DFT results

Li3Y2PuSe6 [C2/m] by r2SCAN shifted to the HSE06 gap → theoretical energy difference ΔE (absorption onset minus band gap) 0.38 eV, direct optical absorption onset E_onset at 10 μm⁻¹ 3.64 eV, optical absorption coefficient for vertical transitions at a wavelength of 589 nm 0.00 per μm, ideal solar cell efficiency η (thickness L = 0.5 μm, direct absorption) 6.9 %
NpNa2Cs2Se4 [C2/m] by r2SCAN+rVV10 shifted to the HSE06 gap → theoretical energy difference ΔE (absorption onset minus band gap) 0.39 eV, direct optical absorption onset E_onset at 10 μm⁻¹ 2.88 eV, optical absorption coefficient for vertical transitions at a wavelength of 589 nm 0.00 per μm, ideal solar cell efficiency η (thickness L = 0.5 μm, direct absorption) 11.2 %
KLaMnTe3 [Cmcm] by r2SCAN+rVV10 shifted to the HSE06 gap → theoretical energy difference ΔE (absorption onset minus band gap) 0.31 eV, direct optical absorption onset E_onset at 10 μm⁻¹ 2.76 eV, optical absorption coefficient for vertical transitions at a wavelength of 589 nm 0.00 per μm, ideal solar cell efficiency η (thickness L = 0.5 μm, direct absorption) 10.0 %
PuNa3Sb2Te6 [C2/m] by r2SCAN+rVV10 shifted to the HSE06 gap → theoretical energy difference ΔE (absorption onset minus band gap) 0.10 eV, direct optical absorption onset E_onset at 10 μm⁻¹ 2.61 eV, optical absorption coefficient for vertical transitions at a wavelength of 589 nm 2.9 per μm, ideal solar cell efficiency η (thickness L = 0.5 μm, direct absorption) 23.6 %